Relaxed structures from a DFT study of these cases:
- an O vacancy with 2 N in place of 2 O beside it near the interface of orthorhombic Hf0.5Zr0.5O2(100) on amorphous SiO2
- an O vacancy near the interface of orthorhombic Hf0.5Zr0.5O2(100) on amorphous SiO2

They can include metastable forms and reference structures, such as a clean host or a free molecule. Learned potentials proposed many of the starting structures, and made any amorphous part.

A periodic cell (Hf25N2O171Si37Zr25, charge +5, net moment 1 μB), relaxed in HSE06:
260
Lattice="11.3069 0 0 0.0483 11.343 0 0 0 25.8547" pbc="T T T"
O 0.578 1.142 0.002
O 2.843 5.953 0.086
O 4.968 7.605 0.148
O 6.729 1.004 0.174
O 0.326 6.719 0.239
O 7.268 8.82 0.176
O 11.209 10.192 0.175
O 9.302 1.789 0.296
O 4.889 4.049 0.394
O 2.464 10.872 0.373
Hf 1.075 4.898 0.831
Zr 2.427 1.77 0.908
Zr 9.119 4.04 0.878
Hf 3.541 9.18 0.861
Zr 4.626 5.793 1.171
Zr 11.257 8.465 1.202
Zr 6.785 10.626 1.233
Hf 5.934 2.711 1.328
Hf 8.186 7.323 1.263
Hf 10.442 0.52 1.483
O 4.248 1.57 1.814
O 10.918 3.699 1.834
O 6.559 6.142 1.808
O 1.847 8.473 1.843
O 8.747 10.69 1.781
O 7.682 3.292 2.411
O 2.033 3.35 2.429
O 5.255 10.11 2.388
O 0.902 1.017 2.536
O 8.869 5.545 2.521
O 9.797 7.867 2.497
O 3.227 5.562 2.6
O 4.162 7.9 2.562
O 6.524 0.962 2.779
O 7.4 8.682 2.848
O 0.697 6.206 2.858
O 10.921 10.179 2.89
O 5.305 3.977 3.012
O 9.797 1.641 3.121
O 2.974 10.769 3.219
Zr 2.427 7.311 3.484
Zr 4.565 0.499 3.588
Zr 0.271 2.8 3.558
Zr 7.037 5.094 3.558
Zr 9.077 9.593 3.65
Hf 3.437 4.057 3.943
Hf 10.285 6.253 3.891
Hf 5.587 8.603 3.875
Hf 7.967 1.827 3.988
Hf 1.206 10.839 4.087
O 5.834 6.561 4.421
O 3.548 2 4.546
O 10.333 4.209 4.492
O 1.28 8.72 4.499
O 8.328 11.165 4.66
O 9.684 8.08 4.998
O 0.491 1.291 5.136
O 7.344 3.58 5.053
O 2.774 5.824 5.073
O 8.473 5.862 5.138
O 5.161 10.36 5.058
O 1.688 3.543 5.19
O 3.976 8.119 5.221
O 6.27 1.301 5.361
O 7.149 8.905 5.53
O 4.705 4.279 5.689
O 0.152 6.383 5.659
O 11.013 10.327 5.813
O 2.529 11.134 5.803
O 9.19 2.067 5.855
Zr 2.345 1.795 6.247
Zr 9.155 4.151 6.205
Zr 4.624 6.348 6.164
Zr 0.197 8.394 6.213
Zr 6.954 10.913 6.236
Hf 8.205 7.462 6.472
Hf 5.914 2.93 6.594
Hf 1.442 5.094 6.569
Hf 3.738 9.721 6.563
Hf 10.352 0.694 6.663
O 6.476 6.238 7.013
O 1.977 8.665 7.141
O 4.184 1.796 7.234
O 10.978 3.947 7.201
O 8.779 10.848 7.361
O 7.701 3.537 7.711
O 3.189 5.685 7.658
O 9.928 8.186 7.67
O 5.517 10.275 7.695
O 0.791 1.032 7.803
O 8.895 5.796 7.77
O 4.322 8.016 7.796
O 2.058 3.386 7.856
O 6.586 1.232 7.964
O 0.79 6.413 8.226
O 7.422 8.411 8.219
O 5.35 4.009 8.397
O 3.205 10.833 8.411
O 9.817 1.773 8.785
Zr 6.99 5.376 8.819
Zr 2.564 7.498 8.796
Zr 4.811 0.711 8.906
Zr 0.255 2.996 8.912
Zr 8.841 9.636 9.023
Hf 10.282 6.51 9.12
Hf 3.534 4.131 9.228
Hf 5.628 8.728 9.248
Hf 7.824 2.166 9.303
Hf 1.463 10.952 9.336
O 1.326 8.922 9.625
O 5.678 6.657 9.659
O 10.723 10.5 9.778
O 10.475 4.493 9.877
O 3.606 2.021 10.008
O 8.226 0.101 10.09
O 2.764 5.887 10.181
O 9.706 8.201 10.228
O 8.477 6.077 10.347
O 1.719 3.608 10.403
O 7.28 3.903 10.373
O 5.25 10.541 10.357
O 0.624 1.401 10.455
O 3.91 8.26 10.46
O 6.198 1.568 10.573
O 7.329 9.17 10.619
Hf 10.026 0.761 10.898
O 0.163 6.696 11.02
O 4.629 4.415 11.069
O 8.999 2.418 11.208
O 2.315 11.02 11.166
Zr 4.397 6.52 11.442
Zr 0.242 8.728 11.358
Zr 9.057 4.445 11.519
Zr 2.388 1.782 11.59
Hf 1.297 5.155 11.597
Zr 6.711 11.073 11.608
Hf 8.283 7.667 11.742
Hf 5.997 3.183 12.053
O 6.37 6.63 12.068
O 1.832 8.569 12.333
O 10.894 4.097 12.45
O 11.069 11.095 12.535
Hf 3.4 9.774 12.578
O 8.881 0.01 12.658
O 2.664 6.09 12.775
O 9.892 8.552 12.753
O 3.588 0.831 12.969
O 6.262 1.328 13.034
O 8.842 6.046 12.992
N 1.959 3.332 13.106
O 7.461 4.093 13.17
O 4.576 7.907 13.159
O 7.253 8.627 13.232
O 5.359 10.477 13.177
N 9.993 10.952 13.306
O 4.635 3.291 13.483
Si 6.124 7.521 13.47
Si 4.991 0.631 13.826
Si 0.444 3.745 13.809
Si 7.843 5.397 14.156
Si 10.042 9.339 14.17
Si 3.256 3.5 14.28
O 0.73 5.306 14.297
Si 2.213 6.047 14.395
O 2.749 9.898 14.399
O 6.587 6.384 14.548
O 11.064 2.577 14.619
O 0.219 9.088 14.617
O 3.232 4.969 14.993
O 2.156 7.429 15.163
O 8.894 9.371 15.241
Si 1.728 8.995 15.259
O 4.928 0.827 15.414
O 2.957 2.412 15.433
O 8.663 5.109 15.492
O 0.254 0.267 15.941
Si 11.018 1.782 16.054
O 9.458 1.691 16.431
Si 4.161 1.922 16.407
O 5.085 3.238 16.615
O 9.599 7.33 16.587
Si 9.394 5.748 16.833
Si 9.08 8.848 16.797
O 1.551 9.507 16.774
O 10.77 4.946 17.043
O 0.566 2.647 17.106
Si 0.373 10.55 17.198
O 7.511 3.049 17.42
O 10.266 9.762 17.387
O 7.66 8.976 17.538
Si 8.734 2.107 17.826
O 3.679 1.397 17.854
Si 6.061 3.563 17.874
Si 11.128 3.723 18.07
O 8.619 5.542 18.199
O 6.108 5.124 18.302
O 0.58 0.078 18.526
O 8.251 0.782 18.584
O 9.821 2.969 18.667
Si 6.992 8.812 19.032
O 5.574 2.641 19.1
Si 7.355 5.756 19.164
O 5.377 8.904 19.196
O 0.757 4.199 19.258
Si 4.234 1.779 19.362
O 7.342 7.318 19.509
O 1.21 6.785 19.597
O 0.564 9.302 19.862
Si 8.415 0.002 19.992
O 7.644 9.96 19.951
Si 0.23 10.86 20.007
O 4.614 0.435 20.141
Si 1.166 5.331 20.307
O 9.99 11.031 20.299
O 3.278 2.613 20.381
O 3.005 8.578 20.392
O 7.517 4.929 20.531
Si 1.461 8.131 20.461
Si 4.591 8.658 20.608
O 2.633 5.06 20.896
O 0.977 0.269 21.17
O 7.922 0.979 21.153
O 5.078 4.3 21.238
O 5.132 7.314 21.331
Si 3.558 3.86 21.404
O 0.162 5.399 21.584
Si 4.634 0.04 21.716
O 4.952 9.806 21.691
Si 6.573 4.517 21.774
O 0.907 7.88 21.972
O 3.237 0.33 22.433
Si 7.194 1.563 22.432
O 7.126 3.163 22.426
O 5.742 0.875 22.543
Si 1.66 0.52 22.587
Si 0.379 6.538 22.714
O 6.494 5.699 22.882
Si 5.455 6.932 22.858
O 3.315 3.602 22.999
O 1.358 1.996 23.187
O 4.089 6.593 23.643
O 10.344 6.66 23.605
O 6.164 8.168 23.669
O 1.18 10.814 23.731
O 8.074 1.244 23.778
O 1.56 6.178 23.76
Si 2.486 2.758 24.086
Si 2.784 6.858 24.557
O 3.316 1.696 24.983
O 2.645 8.391 25.082
Si 10.171 6.372 25.186
Si 5.898 8.638 25.154
Si 7.94 1.8 25.255
Si 1.116 11.024 25.303
O 1.842 3.496 25.455
O 10.667 4.724 25.477
O 7.457 3.308 25.628
O 5.208 10.046 25.589
O 8.629 5.819 25.763
O 9.679 7.912 25.802

A periodic cell (Hf25N2O171Si37Zr25, charge +4, net moment 2 μB), relaxed in HSE06:
260
Lattice="11.3069 0 0 0.0483 11.343 0 0 0 25.8547" pbc="T T T"
O 11.187 10.261 0.069
O 6.738 1.044 0.172
O 2.841 5.991 0.157
O 4.943 7.646 0.208
O 7.256 8.837 0.246
O 9.304 1.857 0.292
O 0.304 6.744 0.308
O 4.889 4.104 0.416
O 2.447 10.91 0.383
Zr 2.435 1.819 0.913
Zr 9.104 4.09 0.909
Hf 1.068 4.925 0.862
Hf 3.542 9.246 0.962
Zr 4.636 5.834 1.234
Zr 11.273 8.569 1.161
Hf 5.933 2.756 1.342
Zr 6.822 10.672 1.254
Hf 10.464 0.586 1.431
Hf 8.217 7.38 1.362
O 4.251 1.605 1.802
O 10.897 3.706 1.845
O 8.783 10.734 1.771
O 6.571 6.192 1.86
O 1.837 8.469 1.88
O 7.695 3.324 2.428
O 2.025 3.413 2.417
O 5.32 10.127 2.418
O 0.92 1.092 2.487
O 9.888 7.923 2.534
O 8.879 5.603 2.576
O 4.151 7.95 2.623
O 3.259 5.607 2.666
O 11.022 10.216 2.709
O 6.512 1.025 2.755
O 5.306 3.996 3.027
O 0.714 6.158 2.95
O 7.476 8.691 2.951
O 9.799 1.619 3.14
O 3.011 10.772 3.112
Zr 2.411 7.338 3.547
Zr 4.599 0.529 3.592
Zr 0.262 2.846 3.573
Zr 7.043 5.112 3.599
Zr 9.24 9.687 3.674
Hf 5.627 8.617 3.916
Hf 7.964 1.808 4.006
Hf 3.424 4.077 3.967
Hf 10.296 6.299 3.964
Hf 1.249 10.881 3.975
O 3.487 1.992 4.505
O 10.332 4.235 4.534
O 5.831 6.557 4.463
O 1.26 8.79 4.522
O 8.145 11.117 4.585
O 9.586 8.092 5.03
O 5.064 10.363 5.045
O 0.503 1.288 5.083
O 7.331 3.554 5.066
O 2.754 5.83 5.111
O 1.655 3.573 5.198
O 8.453 5.837 5.194
O 3.948 8.105 5.241
O 6.193 1.3 5.331
O 10.716 10.364 5.311
O 4.694 4.285 5.695
O 0.15 6.521 5.736
O 6.982 8.86 5.654
O 2.417 11.1 5.787
O 9.19 2.017 5.888
Zr 2.282 1.825 6.241
Zr 9.12 4.106 6.232
Zr 4.59 6.364 6.196
Zr 0.097 8.599 6.239
Zr 6.862 10.894 6.254
Hf 8.129 7.444 6.513
Hf 10.393 0.561 6.585
Hf 5.874 2.909 6.586
Hf 1.398 5.161 6.594
Hf 3.639 9.688 6.563
O 6.42 6.291 7.093
O 1.927 8.536 7.133
O 4.129 1.777 7.172
O 10.937 4 7.218
O 8.671 10.893 7.276
O 9.875 8.002 7.633
O 0.747 1.208 7.745
O 7.649 3.477 7.725
O 3.171 5.698 7.682
O 5.38 10.273 7.66
O 2.05 3.43 7.834
O 8.786 5.723 7.811
O 4.275 8.019 7.851
O 11.049 10.246 7.921
O 6.503 1.196 7.956
O 7.507 8.58 8.301
O 5.303 3.986 8.386
O 0.773 6.275 8.367
O 3.028 10.844 8.402
Zr 4.682 0.691 8.846
Zr 2.525 7.465 8.834
Zr 0.252 3.002 8.881
Zr 6.943 5.326 8.859
Zr 9.213 9.683 8.854
O 9.756 1.735 8.952
Hf 10.205 6.386 9.134
Hf 3.497 4.127 9.235
Hf 5.677 8.719 9.232
Hf 7.715 2.126 9.319
Hf 1.242 10.881 9.259
O 5.668 6.659 9.694
O 1.272 8.841 9.674
O 3.528 2.025 9.93
O 10.302 4.359 9.864
O 8.238 0.016 10.165
O 2.764 5.872 10.231
O 9.645 8.129 10.188
O 5.135 10.518 10.249
O 0.579 1.372 10.425
O 1.657 3.611 10.387
O 7.208 3.875 10.38
O 8.409 6.042 10.398
O 6.086 1.526 10.533
O 10.732 10.399 10.517
O 3.897 8.248 10.586
O 7.093 9.092 10.83
Hf 9.965 0.909 10.884
O 4.619 4.343 11.074
O 11.327 6.528 11.079
O 2.29 10.984 11.211
O 8.721 2.364 11.363
Zr 0.15 8.563 11.359
Zr 2.394 1.723 11.548
Zr 4.442 6.45 11.476
Zr 6.574 11.017 11.49
Zr 9.014 4.412 11.559
Hf 1.324 5.123 11.647
Hf 8.214 7.669 11.778
Hf 6.013 3.124 12.107
O 6.391 6.532 12.141
O 10.876 3.951 12.429
O 1.749 8.407 12.359
Hf 3.346 9.566 12.387
O 9.806 8.752 12.736
O 2.744 6.008 12.802
O 3.694 1.089 12.914
O 9.538 0.486 13.001
O 6.314 1.235 13.037
O 8.856 6.034 13.03
N 1.979 3.298 13.092
O 5.225 10.439 13.055
O 7.497 4.051 13.215
O 4.579 7.785 13.217
O 7.253 8.503 13.397
O 4.726 3.429 13.566
Si 6.117 7.405 13.558
N 10.281 11.13 13.724
Si 4.985 0.575 13.78
Si 0.46 3.704 13.783
O 0.721 5.317 14.151
Si 7.872 5.356 14.193
Si 10.099 9.392 14.195
Si 3.281 3.465 14.274
O 2.745 9.854 14.26
Si 2.228 6.008 14.39
O 6.572 6.259 14.628
O 0.241 8.975 14.628
O 11.133 2.596 14.706
O 3.134 4.889 15.072
O 2.205 7.389 15.159
Si 1.788 8.961 15.191
O 8.954 9.392 15.277
O 4.947 0.748 15.378
O 3.001 2.347 15.409
O 8.726 5.094 15.519
O 0.381 0.28 15.971
Si 11.106 1.777 16.119
Si 4.213 1.866 16.372
O 9.544 1.632 16.482
O 5.14 3.185 16.58
O 9.637 7.33 16.622
O 1.657 9.491 16.711
Si 9.155 8.861 16.822
Si 9.442 5.745 16.853
O 10.819 4.941 17.074
O 0.619 2.641 17.198
Si 0.495 10.522 17.189
O 7.563 3.041 17.374
O 10.379 9.749 17.389
O 7.746 9.021 17.582
O 3.744 1.37 17.838
Si 8.765 2.093 17.83
Si 6.11 3.548 17.831
Si 11.146 3.727 18.121
O 8.669 5.535 18.223
O 6.158 5.11 18.265
O 0.728 0.024 18.527
O 8.221 0.795 18.596
O 9.83 2.965 18.691
O 5.626 2.648 19.075
Si 7.043 8.833 19.059
Si 7.381 5.755 19.153
O 5.428 8.94 19.236
Si 4.287 1.786 19.341
O 0.73 4.215 19.336
O 7.355 7.319 19.491
O 1.217 6.801 19.655
O 0.569 9.305 19.946
Si 8.45 0.023 20
O 7.708 9.96 20.001
Si 0.29 10.877 20.003
O 4.679 0.456 20.138
O 10.047 11.104 20.224
O 3.324 2.63 20.348
Si 1.17 5.349 20.367
O 3.035 8.597 20.399
O 7.532 4.962 20.541
Si 1.493 8.144 20.517
Si 4.621 8.687 20.638
O 2.649 5.064 20.912
O 1.014 0.325 21.153
O 7.985 0.993 21.178
O 5.102 4.322 21.216
Si 3.587 3.866 21.396
O 5.15 7.351 21.381
Si 4.673 0.081 21.718
O 0.188 5.424 21.659
O 4.96 9.841 21.721
Si 6.583 4.55 21.78
O 0.973 7.891 22.037
O 3.276 0.42 22.405
Si 7.236 1.596 22.437
O 7.15 3.195 22.416
O 5.788 0.902 22.544
Si 1.698 0.589 22.568
Si 0.408 6.567 22.788
O 6.483 5.715 22.904
Si 5.455 6.961 22.913
O 3.361 3.615 22.992
O 1.374 2.061 23.164
O 4.084 6.636 23.696
O 10.362 6.713 23.657
O 6.169 8.183 23.736
O 1.24 10.867 23.697
O 8.104 1.297 23.789
O 1.573 6.203 23.844
Si 2.501 2.804 24.088
Si 2.792 6.906 24.638
O 3.314 1.725 24.973
Si 10.165 6.415 25.239
O 2.632 8.437 25.155
Si 5.888 8.664 25.221
Si 7.938 1.857 25.262
Si 1.136 11.081 25.267
O 1.859 3.548 25.451
O 10.657 4.758 25.499
O 7.447 3.361 25.636
O 5.208 10.082 25.631
O 0.596 1.202 25.811
O 8.629 5.873 25.821
O 9.669 7.965 25.836

A periodic cell (Hf25N2O171Si37Zr25, charge +4), relaxed in HSE06:
260
Lattice="11.3069 0 0 0.0483 11.343 0 0 0 25.8547" pbc="T T T"
O 2.85 5.983 0.148
O 11.196 10.251 0.065
O 6.747 1.034 0.182
O 4.952 7.641 0.213
O 9.31 1.845 0.298
O 0.32 6.736 0.306
O 7.264 8.826 0.257
O 4.891 4.088 0.432
O 2.453 10.902 0.383
Zr 2.444 1.808 0.918
Zr 9.115 4.077 0.92
Hf 1.079 4.921 0.882
Hf 3.548 9.241 0.976
Zr 4.642 5.828 1.232
Zr 11.284 8.559 1.159
Zr 6.833 10.663 1.265
Hf 10.474 0.572 1.435
Hf 5.94 2.743 1.358
Hf 8.226 7.363 1.368
O 4.259 1.585 1.81
O 8.794 10.718 1.777
O 10.909 3.687 1.855
O 6.579 6.171 1.867
O 1.846 8.45 1.886
O 7.708 3.305 2.442
O 2.036 3.392 2.433
O 5.336 10.107 2.433
O 0.932 1.073 2.493
O 9.903 7.904 2.536
O 8.888 5.585 2.583
O 4.161 7.93 2.631
O 3.267 5.584 2.663
O 11.034 10.198 2.708
O 6.52 1.009 2.767
O 5.319 3.969 3.047
O 0.723 6.132 2.95
O 7.49 8.665 2.964
O 9.81 1.599 3.149
O 3.024 10.746 3.109
Zr 4.609 0.508 3.601
Zr 0.273 2.825 3.583
Zr 7.053 5.09 3.608
Zr 2.422 7.316 3.554
Zr 9.253 9.665 3.678
Hf 5.638 8.596 3.926
Hf 7.975 1.786 4.019
Hf 3.436 4.056 3.976
Hf 10.305 6.278 3.971
Hf 1.262 10.858 3.977
O 3.499 1.969 4.519
O 10.345 4.214 4.544
O 5.842 6.534 4.472
O 1.27 8.767 4.524
O 8.155 11.093 4.591
O 9.595 8.07 5.035
O 0.517 1.264 5.091
O 7.343 3.532 5.079
O 2.765 5.805 5.114
O 5.074 10.343 5.056
O 1.667 3.547 5.209
O 8.464 5.816 5.202
O 3.96 8.082 5.249
O 6.208 1.276 5.348
O 10.73 10.339 5.307
O 4.705 4.26 5.709
O 0.162 6.496 5.74
O 6.989 8.836 5.667
O 2.429 11.076 5.791
O 9.206 1.992 5.899
Zr 9.13 4.082 6.243
Zr 4.602 6.34 6.204
Zr 0.108 8.574 6.244
Zr 2.296 1.801 6.254
Zr 6.874 10.869 6.266
Hf 8.137 7.42 6.524
Hf 10.411 0.53 6.581
Hf 5.887 2.884 6.602
Hf 1.404 5.131 6.604
Hf 3.651 9.667 6.573
O 6.431 6.264 7.107
O 1.942 8.508 7.13
O 4.14 1.756 7.191
O 10.942 3.97 7.236
O 8.688 10.876 7.276
O 9.883 7.977 7.635
O 7.667 3.442 7.74
O 3.18 5.671 7.683
O 5.389 10.253 7.677
O 0.749 1.183 7.763
O 2.052 3.402 7.845
O 8.791 5.698 7.818
O 4.29 7.997 7.861
O 11.067 10.217 7.913
O 6.511 1.174 7.976
O 7.518 8.567 8.313
O 5.317 3.965 8.399
O 0.782 6.258 8.368
O 3.033 10.827 8.408
Zr 2.536 7.445 8.832
Zr 4.69 0.662 8.869
Zr 0.242 2.968 8.91
Zr 6.954 5.293 8.873
Zr 9.232 9.67 8.859
O 9.775 1.703 9.03
Hf 10.212 6.365 9.135
Hf 3.505 4.099 9.231
Hf 5.693 8.704 9.248
Hf 7.737 2.079 9.335
Hf 1.244 10.874 9.268
O 5.687 6.641 9.707
O 1.292 8.826 9.673
O 3.541 2.004 9.946
O 10.313 4.348 9.872
O 8.239 -0.001 10.139
O 2.777 5.847 10.225
O 9.647 8.102 10.19
O 5.145 10.497 10.282
O 1.669 3.579 10.39
O 7.241 3.828 10.397
O 8.412 6.015 10.402
O 0.567 1.345 10.478
O 10.728 10.356 10.496
O 6.109 1.503 10.562
O 3.906 8.225 10.588
O 7.103 9.078 10.857
Hf 9.952 0.851 10.982
O 4.626 4.329 11.074
O 0.041 6.516 11.07
O 2.317 10.978 11.199
Zr 0.173 8.535 11.352
O 8.78 2.343 11.461
Zr 4.448 6.431 11.481
Zr 6.597 11.013 11.53
Zr 2.39 1.718 11.559
Zr 9.025 4.393 11.574
Hf 1.336 5.103 11.632
Hf 8.216 7.638 11.775
Hf 6.008 3.121 12.125
O 6.396 6.503 12.152
O 10.897 3.971 12.416
O 1.767 8.432 12.364
Hf 3.38 9.567 12.357
O 2.718 6.031 12.795
O 9.838 8.668 12.752
O 8.783 11.286 12.801
O 3.684 1.097 12.932
O 8.86 6.009 13.033
O 6.289 1.257 13.07
N 1.982 3.326 13.102
O 5.238 10.447 13.079
N 9.931 11.077 13.142
O 7.498 4.033 13.229
O 4.592 7.771 13.219
O 7.277 8.464 13.418
O 4.721 3.473 13.579
Si 6.125 7.381 13.568
Si 4.966 0.58 13.803
Si 0.457 3.722 13.782
Si 10.069 9.475 14.139
O 0.697 5.324 14.18
Si 7.873 5.338 14.198
O 2.811 9.888 14.241
Si 3.279 3.521 14.286
Si 2.188 6.05 14.382
O 0.262 9.251 14.523
O 6.572 6.234 14.641
O 11.086 2.595 14.655
O 3.124 4.956 15.071
O 2.091 7.452 15.109
Si 1.782 9.052 15.139
O 8.969 9.547 15.26
O 4.921 0.773 15.4
O 2.991 2.402 15.421
O 8.74 5.082 15.516
O 0.286 0.315 15.944
Si 11.053 1.824 16.095
Si 4.197 1.907 16.382
O 9.493 1.711 16.467
O 9.586 7.385 16.512
O 5.128 3.224 16.585
O 1.635 9.555 16.667
Si 9.433 5.802 16.824
Si 9.131 8.918 16.782
O 0.586 2.702 17.146
O 10.825 5.034 17.084
Si 0.46 10.561 17.165
O 7.544 3.112 17.401
O 10.366 9.756 17.394
O 7.722 9.057 17.547
O 3.723 1.417 17.849
Si 8.751 2.167 17.838
Si 6.084 3.604 17.841
Si 11.15 3.793 18.099
O 8.65 5.62 18.191
O 6.133 5.17 18.265
O 0.706 0.062 18.502
O 8.23 0.86 18.604
O 9.832 3.04 18.676
Si 7.03 8.878 19.035
O 5.602 2.702 19.084
Si 7.369 5.81 19.138
O 5.416 8.977 19.227
Si 4.274 1.824 19.35
O 0.762 4.251 19.306
O 7.348 7.372 19.487
O 1.244 6.834 19.652
O 0.586 9.339 19.927
Si 8.455 0.063 19.993
O 7.702 10.008 19.965
Si 0.294 10.908 19.986
O 4.681 0.49 20.133
O 10.05 11.126 20.214
O 3.315 2.653 20.372
Si 1.189 5.378 20.356
O 3.039 8.639 20.431
O 7.526 5.001 20.517
Si 1.497 8.177 20.521
Si 4.629 8.723 20.643
O 2.66 5.091 20.921
O 1.017 0.35 21.143
O 7.994 1.012 21.187
O 5.107 4.337 21.238
Si 3.59 3.89 21.416
O 5.157 7.384 21.38
O 0.195 5.446 21.639
Si 4.681 0.115 21.713
O 4.993 9.88 21.716
Si 6.597 4.581 21.77
O 0.948 7.918 22.03
O 3.278 0.428 22.399
Si 7.243 1.631 22.436
O 7.186 3.231 22.401
O 5.783 0.961 22.534
Si 1.7 0.601 22.563
Si 0.409 6.58 22.779
O 6.503 5.747 22.892
Si 5.464 6.984 22.91
O 3.358 3.635 23.011
O 1.379 2.07 23.169
O 4.097 6.646 23.694
O 10.368 6.698 23.66
O 6.174 8.203 23.74
O 1.244 10.875 23.691
O 8.099 1.316 23.791
O 1.585 6.223 23.823
Si 2.504 2.808 24.099
Si 2.801 6.909 24.635
O 3.318 1.721 24.975
Si 10.176 6.401 25.244
O 2.642 8.436 25.163
Si 5.895 8.664 25.232
Si 7.942 1.852 25.273
Si 1.144 11.075 25.264
O 1.866 3.542 25.468
O 10.67 4.747 25.515
O 5.218 10.08 25.649
O 7.451 3.354 25.654
O 0.603 1.194 25.816
O 8.64 5.858 25.828
O 9.678 7.95 25.841
